Computed values

* 2H-WS2 (P63/mmc) substitutionally doped with ruthenium to 7.7×10²⁰ cm⁻³ (4.17% of the tungsten sites), 3D bulk layered phase, charge-neutral ordered dopants, undoped r2SCAN+rVV10 cell, mm2 dopant site, no spin-orbit: LAK on r2SCAN+rVV10 geometries (remark: not checked against measurements; another form is close in energy, and other methods may prefer it; the valence band edge is ill-defined) computed band centre of the second-lowest impurity band in the band gap above the VBM 1.06 eV, computed lower edge of the second-lowest in-gap impurity band relative to the valence band maximum 0.80 eV, computed upper edge of the second-lowest dopant-induced band in the band gap above the valence-band maximum 1.23 eV, electron occupancy of the next-to-lowest impurity band in the gap 0.0 %, share on Ru of the second-lowest impurity band in the gap 31 %, percentage of the second-lowest in-gap impurity band on the neighbors of Ru 22 %
* Re at the Σ9 (114)[1-10] symmetric tilt grain boundary in bcc W, substituting for W 2.0 Å from the boundary plane, one solute atom per 0.85 nm²: DFT (r2SCAN) (remark: this method missed its lab check) segregation energy relative to a substitutional site in bulk W (negative = favorable segregation) -0.42 eV
* GaN, W at an interstitial site, q = 0: DFT (r2SCAN) (remark: metastable, as the same atoms form a lower defect) average Bader charge of 2 Ga atoms 2.8 Å from the defect center 1.58 e, average Bader charge of 2 N atoms 3.0 Å from the defect center -1.60 e, average Bader charge of 3 N atoms 3.5 Å from the defect center -1.60 e, Bader charge on a single Ga atom at 3.5 Å from the defect centre 1.63 e, Bader charge on a single Ga atom at 3.7 Å from the defect centre 1.63 e, Bader charge on a single N atom at 3.7 Å from the defect centre -1.61 e
* amorphous In-Ga-Zn-O (In:Ga:Zn = 1:3:2), O atom (bonded to 2 Ga and 1 Zn; 3.29 Å from the defect) at interstitial H (charge -1; as H on metal; nearest metals Zn at 1.7 Å, Zn at 1.7 Å, Ga at 2.6 Å, Ga at 3.0 Å and Zn at 3.6 Å): DFT (r2SCAN) (remark: such values missed their lab check; a learned potential made the glass; usually not the lowest form at this charge) NQCC C_Q for ¹⁷O 4.07 MHz, quadrupolar asymmetry parameter ηQ 0.73
* reaction [TiO(C2H3O2)(OH)3(H2O)]²⁻ + C2H4O2 ⇌ [TiO(C2H3O2)2(OH)2]²⁻ + 2 H2O in aqueous solution, ligand, in any protonation state: acetate: ωB97M-V/SMD//B3LYP-D4 with no outer waters (remark: not checked against measurements, and ωB97M-V/SMD's mean absolute error on binding constants is 9.3 log units) log Keq at 25 °C 8.2, standard molar Gibbs energy of reaction at 25 °C -47.0 kJ/mol
* O3* → O2* + O* on Ru(0001) precovered with 2.9 PF3/nm², surface cell area 1.02 nm²: r2SCAN+rVV10//rev-vdW-DF2 (remark: the same calculation in rev-vdW-DF2 missed its lab check on clean surfaces' barriers; no saddle was found on the path) barrier along the proposed path, relative to the gas-phase reactant -0.10 eV
* bare (111)-oriented rhodium surface, ordered monolayer of the alcohol C4H10O (R-OH → RO* + ½ H2, R = butyl), packing density 5.36 molecules/nm², 1 per supercell: rev-vdW-DF2 (remark: not checked against measurements) energy change per molecule on reaction of the gas with the uncoated surface (negative if energy is released) -0.48 eV, monolayer formation energy per unit area from the uncoated surface and the gas (negative if favourable) -2.6 eV/nm², work function of the bare surface 5.46 eV
* Ge dangling bond bonded to two Si atoms and one Ge atom near the interface between SiO2 and fully relaxed Si0.5Ge0.5(001), 0.5 Å into the Si0.5Ge0.5 from interface 2, total charge +1, reaction: Ge-H + H on an anion → bare Ge + H2: HISS (remark: one path at one site in one model; the same calculation in HSE06 missed its lab check) energy of the initial configuration referenced to the lone neutral dangling bond, a free H2 molecule and a hole at the Si0.5Ge0.5 VBM -0.16 eV, transition state energy (ETS) with respect to the isolated neutral DB, gaseous H2 and a hole at the Si0.5Ge0.5 valence band edge 0.36 eV, FS energy vs. bare neutral DB, H2(g) and a hole at the Si0.5Ge0.5 VB edge 0.17 eV
* amorphous InGaZnO4 with 6.9 OH per nm², band of the Ga-O stretch of O bonded to Ga and Si (mixed with the Si-O stretch of O bonded to Ga and Si; 2 modes per cell) at the reacting site after the step O-H* + O-SiH2(NEt2)* → (O)2SiH2* + HNEt2 (earlier: SiH2(NEt2)2 binds at O-H and loses NEt2 as HNEt2), 1.2 nm² cell: r2SCAN+rVV10 (remark: such values missed their lab check in r2SCAN+rVV10; one small patch, and a learned potential made the glass; the product may have lower forms) intensity-weighted mean harmonic frequency 544 cm⁻¹, harmonic band position after H → D exchange 509 cm⁻¹
* cyclo[CH(SiI3)CHCHCHCH](a) → cyclo[CH(SiI2)CHCHCHCH](a) + I(a) step on a Mo5Si3(110) slab with Si termination: harmonic transition-state theory on r2SCAN+rVV10//rev-vdW-DF2 (remark: the same calculation in rev-vdW-DF2 missed its lab check on barriers; an earlier saddle may be higher) 200 °C forward rate constant, log10(k/s⁻¹) 7.6, 300 °C forward rate constant, log10(k/s⁻¹) 8.6, 400 °C forward rate constant, log10(k/s⁻¹) 9.3, base-10 logarithm of the per-site reverse rate constant in s⁻¹ at 300 °C and unit coverages -7.6, reactive sticking coefficient at 300 °C (log10) 0.0
* CH3C(a) → CH3(a) + C(a), Ti5Si3(0001), Si/Ti termination: RPBE//rev-vdW-DF2 (remark: the program warned about an electronic state; the barrier may be far too high, as the top wasn't joined to the reactant; no saddle, as the path falls straight to the products) barrier along the proposed path, relative to the adsorbed reactant 1.53 eV
* the third transition state in the aqueous cleavage of the Si-Ge bond of SiH3-GeH3 (a cluster model of SiGe) by NH2O⁻, 3 further explicit waters, etchant at 1 mol/L, associative path; at this point: H transfer: B3LYP-D4/C-PCM interatomic distance r(Si-Ge) for the bond to the departing group 4.293 Å, imaginary-mode frequency νi (magnitude) 1266 cm⁻¹